First-principles data

| Compound | Symmetry | System | Theory | Remark | Result |
|---|---|---|---|---|---|
| Co atom inserted into amorphous Sc2O3 | - | charge state -1, ground-state site in each structural model, averaged over models | r²SCAN | a learned potential made the glass | Bader charge of Co -0.07 e; net spin moment 0.0 μB |
| clean Co(0001) surface | - | surface Co atom (bonded to 9 Co, and to 2 C of the adsorbate; 0.1 Å above the adsorbate-free surface's top heavy atom; one of 2 alike) beside intact adsorbed Pt(MeCp)Me3, coverage = 1.19/nm2 | r²SCAN on r²SCAN+rVV10 geometries | at best metastable, as a reacted form is lower | Bader charge of Co (ground state) 0.09 e; Bader charge of Co (with the core hole, counting its charge) -0.01 e; local spin moment of Co (ground state) 1.71 μB; local spin moment of Co (with the core hole) 0.45 μB |
| palladium silicide (Pd2Si) | P-62m, hexagonal | vacancy-mediated Co diffusion, on the Pd sublattice, in a pair with one Pd vacancy | r²SCAN | - | Bader charge of Co (at the transition state) 0.28 e; magnetic moment of Co (at the transition state) 1.70 μB; relaxation volume (at the transition state) 0.8 Å³; shortest Co-Si distance (at the transition state) 2.40 Å; shortest Co-Pd distance (at the transition state) 2.64 Å |
| an extra Co atom in amorphous GeSe | - | charge +1, mean over cells | r²SCAN | a learned potential made the glass; charge or spin leaves the guest in some cells | Bader charge of Co (at the start of migration) 0.18 e; net spin moment (at the start of migration) 1 μB; distance from Co to its nearest atom (at the start of migration) 2.29 Å; strain energy of the glass (at the start of migration) 1.45 eV |